Simulation summary

HISS run on an O vacancy near the interface of amorphous SiO2 on amorphous InGaZnO4, 3.3 Å into the amorphous InGaZnO4 from interface 1 (remark: one site in one model; one charge is only metastable; the glass itself may hold the carrier; includes a wider rearrangement of the stack; a lower structure may be missing; the same calculation in HSE06 missed its lab check) finished: +2/+1 trap level above the valence band edge of amorphous InGaZnO4 = 3.78 eV
HISS run on O vacancy with added S near the amorphous Al2O3/amorphous InGaZnO4 interface, 2.4 Å into the amorphous InGaZnO4 from interface 1 (remark: one site in one model; includes a wider rearrangement of the stack; the same calculation in HSE06 missed its lab check) finished: +4/0 trap level above the valence band edge of amorphous InGaZnO4 = 2.28 eV, +2/0 trap level above the valence band edge of amorphous InGaZnO4 = 2.26 eV